Simulation summary

We ran r2SCAN ΔSCF on r2SCAN+rVV10 geometries on a surface Ge atom (bonded to Cl, 2 Si and Ge; 2.1 Å below the surface's top heavy atom; one of 2 alike) of Si0.5Ge0.5(100)-(2×1), with one Cl on each dimer atom (remark: one random arrangement of the alloy; a 3p hole stands in for the 3d one) and found that its Ge 3d5/2 BE (vs. E_vac, one-point calibration to experiment) is 35.53 eV, its Ge 3d5/2 BE shift from the substrate signal is 0.54 eV, its initial-state contribution to the substrate-referenced germanium 3d5/2 binding-energy shift is 0.34 eV and its final-state contribution to the Ge 3d5/2 core-level shift relative to the substrate peak is 0.20 eV. We ran PBEsol on HSE06 geometries on substitutional gold in Si (elemental silicon) (charge 0, spin 1/2, about C1 symmetry, nucleus: Si with 3 Si at 2.33 to 2.36 Å and 1 Au at 2.44 Å, with the most spin) (remark: not the lowest state that a search found; the ground state is unsure) and found that its spin density integrated over the atom's Voronoi cell is 0.157 electrons. We ran scalar-relativistic r2SCAN on the isolated neutral Ne–Ba diatomic system (lowest-lying state found, classical elastic scattering, repulsive part of the interaction, vs. relative kinetic energy) (remark: not checked against measurements; the basis may hold a barely bound electron too tightly) and found that its momentum transfer cross-section σmt at a collision energy of 3000 eV is 0.498 Å². When P42/nmc Hf0.5Zr0.5O2 containing 6.25 cation% La, 3.12 cation% Ti and compensating vacancies on 1.56% of O sites (cell and ions relaxed to zero stress, single Zr15Hf14La2TiO63 SQS cell) is calculated with r2SCAN+rVV10 (remark: this method missed its lab check; the tetragonal cell is distorted, and is tetragonal only on average), the orientationally averaged static dielectric constant, clamped cell is 44.4, the ε_min^S (static, smallest principal value) is 21.5, the second-largest principal static permittivity at constant strain is 48.4 and the maximum principal value of the clamped static dielectric tensor (constant strain) is 63.2. When aluminum at the silicon position in TiSi2 (titanium disilicide) in Fddd, #70 (a shortest, b intermediate, c longest) is calculated with LAK + defect scattering theory (remark: not checked against measurements), the direction-averaged residual resistivity per atomic percent in the dilute limit is 2.75 μΩ cm per at.%. When the reaction O-[C4H12NSi]* + HfCl4 → O-HfCl3* + [C4H12NSi]Cl at a full inhibitor layer of bis(dimethylamino)dimethylsilane (bound by SiMe2(NMe2)2 + H* → SiC4H12N* + C2H7N; 2.0 per nm²), less one molecule per cell, on β-Si3N4(0001) with 6.0 × 10¹⁴ cm⁻² OH and 6.0 × 10¹⁴ cm⁻² NH (lateral cell area 1.50 nm², under 10 Pa of gas) is calculated with transition-state theory on rev-vdW-DF2//r2SCAN+rVV10 (remark: not checked against measurements; the slab has a lower form; with estimated vibrations), the log10 of the net rate per site in s⁻¹ at 150 °C, ignoring competing reactions is -29.8, the log10 of the net rate per site in s⁻¹ at 250 °C, ignoring competing reactions is -22.1 and the log10 of the net rate per site in s⁻¹ at 350 °C, ignoring competing reactions is -18.5. We ran ωB97M-V//ωB97X-D3(BJ) on gas-phase bond cleavage in PCl2Br⁻ yielding PCl2 + Br⁻ (remark: not checked against measurements) and found that its ΔE_diss(0 K) is 0.78 eV. We ran r2SCAN+rVV10 on wurtzite Al0.75Sc0.25N with La on 16.7% of the cation sites ((0001) film at 0% biaxial strain, one quasi-random Al28Sc12La8N48 cell, single domain) and found that its clamped-ion e33 is -0.65 C/m2, its e33, ionic part is 2.64 C/m2 and its frozen-ion elastic constant C33 is 332 GPa. When gas-phase bond cleavage in BH2Br⁻ yielding BHBr + H⁻ is calculated with ωB97M-V//ωB97X-D3(BJ) (remark: not checked against measurements), the ΔE_diss(0 K) is 3.94 eV. We ran detailed balance with unit sticking on r2SCAN+rVV10//rev-vdW-DF2 on an Al(CH3)ClF adsorbate on γ-phase TiAl(110) with Al termination (remark: the same calculation in rev-vdW-DF2 missed its lab check on binding energies; the slab's lower magnetic state isn't used) and found that its log₁₀ of the desorption rate coefficient in s⁻¹ at 200 °C is -3.3, its log₁₀ of the desorption rate coefficient in s⁻¹ at 300 °C is 0.3 and its log₁₀ of the desorption rate coefficient in s⁻¹ at 400 °C is 2.8. When a complex of fluorine at the oxygen position and fluorine at the oxygen position in HfO2 (hafnium dioxide) in Pca2_1, #29 (lowest-energy configuration for each charge state) is calculated with DD-r2SCAN (remark: not checked against measurements), the defect relaxation volume for q = 0 is 2.2 Å³, the biaxial strain coefficient of the formation energy, (001) plane, tensile strain positive, charge state q = 0 is 15 meV/% and the strain derivative of the defect formation energy under uniaxial tension along [100], charge state 0 is 2 meV/%. When a Ga atom (neighbours O at 1.84, 1.87, 1.91 and 1.93 Å; nearest metal Ga at 2.94 Å; 1.76 Å from the defect) at an O vacancy (charge +1; the missing O was bonded to 3 Ga; nearest metals Ga at 1.7 Å, Ga at 1.8 Å, Ga at 2.1 Å, Ga at 3.1 Å and Ga at 3.1 Å) in amorphous Ga2O3 is calculated with HSE06 on r2SCAN geometries (remark: a learned potential made the glass; this form is never the stable one in HSE06), the s-channel spin population in the atom's projector augmented-wave sphere is 0.014 electrons, the p-projected spin density integrated over the atomic PAW sphere is 0.014 electrons and the atomic d spin population ρd within the PAW radius is 0.008 electrons. When Mo(NMe2)4 adsorbed on amorphous Si2N2O with 1.7 NH2, 3.4 OH and 3.4 NH per nm² (coverage 0.85 per nm², intact) is calculated with ωB97M-V//r2SCAN+rVV10 (remark: not checked against measurements; one small patch, and a learned potential made the glass; the surface is metastable, as it has a lower form), the adsorbate binding energy Eb (more negative = stronger binding) is -0.91 eV. When ZrIn3 in I4/mmm, #139 (r2SCAN-relaxed structure) is calculated with HSE06, the average Fermi velocity is 8.60 ×10⁵ m/s. We ran r2SCAN + Boltzmann transport with a constant relaxation time on BaSn3 in P6_3/mmc, #194 (r2SCAN-relaxed structure) (remark: this method missed its lab check on Hall coefficients for a constant mean free path; so anisotropic that a polycrystal's value can lie far from the mean) and found that its initial slope dρ_H/dB of the ordinary Hall resistivity for B ∥ a at 295 K (negative if electron-like) is -0.506 ×10⁻¹⁰ m³/C, its 295 K low-field ordinary Hall coefficient (B along c, electrons negative, holes positive) is -25.5 ×10⁻¹⁰ m³/C and its 295 K ordinary Hall coeff. (low field, avg. over directions, − for electrons, + for holes) is -8.82 ×10⁻¹⁰ m³/C. We ran B3LYP-D4/C-PCM with no outer waters on aqueous [Sn(C2O4)(OH)2(H2O)2] (octahedral, singlet, ligand bound by 2 carboxyl O; ligand, in any protonation state: oxalate) and found that its harmonic frequency of the highest-energy normal mode is 3778 cm-1. We ran ωB97M-V//PBE0-D3(BJ) on the gas-phase reaction Hf(NMe2)3(OEt) → Hf(NMe2)2(OEt) + NMe2 (remark: not checked against measurements) and found that its bond dissociation enthalpy (BDE) at 298 K is 390.0 kJ mol⁻¹, its Gibbs free energy change of the reaction at 298 K and 1 bar is 336 kJ mol⁻¹, its Gibbs free energy change of the reaction at 500 K and 1 bar is 297 kJ mol⁻¹ and its Gibbs free energy change of the reaction at 700 K and 1 bar is 260 kJ mol⁻¹. When an O atom (bonded to 1 In and 2 Ga; 3.24 Å from the defect) at interstitial H (charge +1; as a hydroxyl; nearest metals Zn at 2.4 Å, In at 2.6 Å, Ga at 2.6 Å, In at 2.8 Å and In at 2.9 Å) in amorphous InGaZnO4 cooled from the melt at 270 K/ps is calculated with r2SCAN (remark: not checked against measurements; a learned potential made the glass; without the cell's charged background, about 0.2 eV higher per unit of positive charge; with the core hole its sign may differ), the O 1s binding energy shift in the initial-state approximation, relative to the O mean in the pristine film is -0.05 eV and the initial-state O 1s core-level binding energy shift relative to the same atom in the defect-free structure is 0.18 eV. When C on Al's site in AlSb in F-43m (charge +1, no free-carrier scattering, 1e20 defects/cm³) is calculated with PBEsol (partly with r2SCAN force constants) + T-matrix and Boltzmann transport (remark: the same calculation in r2SCAN missed its lab check on dopants that give free carriers), the average inverse relaxation time for phonon-defect scattering at 0.5 THz (mass term only) is 0.0013 ns⁻¹, the average inverse relaxation time for phonon-defect scattering at 1 THz (mass term only) is 0.026 ns⁻¹, the average inverse relaxation time for phonon-defect scattering at 1.5 THz (mass term only) is 0.35 ns⁻¹, the average inverse relaxation time for phonon-defect scattering at 2 THz (mass term only) is 1.5 ns⁻¹ and the average inverse relaxation time for phonon-defect scattering at 3 THz (mass term only) is 0.80 ns⁻¹. We ran r2SCAN+rVV10 on antipolar orthorhombic (Pbca) HfO2 with Si on 6.25% of the cation sites (clamped to the polar phase's (111) plane at 0% biaxial strain, in its own lowest orientation, one quasi-random Hf30Si2O64 cell) (remark: not checked against measurements) and found that its energy relative to the polar orthorhombic Pca2_1 film is 15.6 meV per formula unit. When Mo(NtBu)2(NMe2)2 adsorbed on amorphous SiO2 with 4.1 Si-CH3 per nm² (coverage 0.34 per nm², intact) is calculated with r2SCAN+rVV10 (remark: not checked against measurements; one small patch, and a learned potential made the glass), the adsorbate binding energy Eb (more negative = stronger binding) is -0.84 eV. When the ligand redistribution RhCl(PF3)2(g) + Al(CH3)3(g) → Rh(CH3)(PF3)2(g) + Al(CH3)2Cl(g) is calculated with transition-state theory with Eckart tunneling on ωB97M-V//ωB97X-D3(BJ) (remark: not checked against measurements; in ωB97M-V at 300 °C it's limited by collisions, so only an upper bound; overstated, as the saddle lies below the reactants; the pair may be trapped as a complex), the common logarithm of the high-pressure limiting rate coefficient in cm³ molecule⁻¹ s⁻¹ at 100 °C is -9.5, the common logarithm of the high-pressure limiting rate coefficient in cm³ molecule⁻¹ s⁻¹ at 200 °C is -9.5, the common logarithm of the high-pressure limiting rate coefficient in cm³ molecule⁻¹ s⁻¹ at 300 °C is -9.4 and the common logarithm of the high-pressure limiting rate coefficient in cm³ molecule⁻¹ s⁻¹ at 400 °C is -9.4. When the dissociation of adsorbed CH3 to adsorbed CH2 and H on Sc/Si-terminated ScSi(010) (unit cell with c < a < b) is calculated with rev-vdW-DF2 (remark: the program warned about an electronic state), the r(C···H) of the scissile bond in the transition structure is 1.81 Å, the abs(ν_imag) at the TS, rigid slab is 961 cm-1, the net adsorbate charge at the transition state from Bader analysis is -1.22 e and the zero-point vibrational energy correction to the forward reaction barrier is -0.18 eV. We ran ωB97M-V//ωB97X-D3(BJ) on the gas-phase dissociation ZrCl3(OMe)⁺ → ZrCl2(OMe) + Cl⁺ (remark: not checked against measurements) and found that its ΔE_diss(0 K) is 7.42 eV. When Co(CH2CHCH2)(CO)3 + Si2H6 → Co(SiH3)(CO)3 + SiH3CH2CHCH2 (silylation, gas phase) is calculated with transition-state theory with Eckart tunneling on PBE0-D3(BJ)//ωB97X-D3(BJ) (remark: not checked against measurements; part of the path wasn't followed, so the barrier may be higher), the common logarithm of the high-pressure limiting rate coefficient in cm³ molecule⁻¹ s⁻¹ at 100 °C is -26.5, the common logarithm of the high-pressure limiting rate coefficient in cm³ molecule⁻¹ s⁻¹ at 200 °C is -24.0, the common logarithm of the high-pressure limiting rate coefficient in cm³ molecule⁻¹ s⁻¹ at 300 °C is -22.4 and the common logarithm of the high-pressure limiting rate coefficient in cm³ molecule⁻¹ s⁻¹ at 400 °C is -21.2. We ran r2SCAN on F bound to the N vacancy in Ti2N (dititanium nitride) in P4_2/mnm, #136 (F coordinated by 6 Ti) and found that its lowest of the three local vibrational mode energies of F (host atoms fixed) is 41 meV, its energy quantum of the second-highest of the three localised fluorine vibrations with the host held fixed is 42 meV and its highest of the three localised-mode energies of fluorine (frozen host) is 49 meV. When Ti on Hf's site in a stack of monoclinic HfO2(010) between TiN(001) electrodes with 7.5 more O per nm² (interface 1, 2.9 Å from the electrode's outer plane, site bound to 7 O, 9.4×10¹³ /cm²) is calculated with r2SCAN (remark: one site in one model; only its sign was checked against measurements), the ΔSBH for electrons (positive = increase in effective work function) is 0.09 eV. We ran r2SCAN ΔSCF on r2SCAN+rVV10 geometries on a C atom (bonded to 3 H and C) of intact adsorbed acetic acid on hydroxylated wurtzite ZnO(0001), with 5.6 bridging OH per nm² (coverage 0.92 per nm²) (remark: the slab has an unscreened polarization field; the slab's own field lowers the top's lines by roughly 0.2 eV against the substrate's; at best metastable, as a reacted form is lower; a bond of the surface opens) and found that its C 1s binding energy (referenced to the vacuum level of the adsorbate-free surface, calibrated to one measured line) is 288.04 eV. When the isolated neutral Se–Cd diatomic system (spin treatment: unrestricted, state: lowest found) is calculated with scalar-relativistic r2SCAN, the ⟨S²⟩ at 1.3 Å is 0.00, the ⟨S²⟩ at 1.4 Å is 0.00, the ⟨S²⟩ at 1.5 Å is 0.00, the ⟨S²⟩ at 1.6 Å is 0.00, the ⟨S²⟩ at 1.8 Å is 0.00 and the ⟨S²⟩ at 2 Å is 0.00. When the elementary step c-(CH2CHCHCHCHCH)* → C6H6* + H* over Mo(111) is calculated with harmonic transition-state theory on r2SCAN+rVV10//rev-vdW-DF2 (remark: the same calculation in rev-vdW-DF2 missed its lab check on barriers), the log₁₀ of the forward rate constant kf (s⁻¹) at 200 °C is 12.4, the log₁₀ of the forward rate constant kf (s⁻¹) at 300 °C is 12.6, the log₁₀ of the forward rate constant kf (s⁻¹) at 400 °C is 12.6 and the base-10 logarithm of the per-site reverse rate constant in s⁻¹ at 300 °C and unit coverages is 4.5. We ran RPBE-D3//r2SCAN+rVV10 on atomic Cl adsorbed on fluorinated rutile TiO2(110), with 5.2 terminal F and 5.2 bridging F per nm² (adsorbate density 0.87 nm^-2) (remark: not checked against measurements; a self-trapped state could be lower; the gap nearly closes, so it's sensitive to the cell and method; depends on the slab's thickness; the surface is metastable, as it has a lower form; a bond of the surface opens) and found that its adsorbate binding energy Eb (more negative = stronger binding) is -0.80 eV and its adsorption energy E_ads, with ½ E(Cl2) as the adsorbate reference is 0.50 eV. When platinum cluster (n = 2) on a bare AlN(10-10) substrate (best structure from the search, no reaction with the substrate) is calculated with HSE06+D3(BJ)//r2SCAN+rVV10 (remark: the same calculation in r2SCAN+rVV10 missed its lab check), the Eb/n relative to isolated adatoms (positive = attractive) is 0.20 eV, the E_(N−1) + E1 − EN (adsorbed clusters and isolated adatom) is 0.41 eV and the Eb/n relative to isolated gas-phase atoms (positive = bound) is 4.26 eV.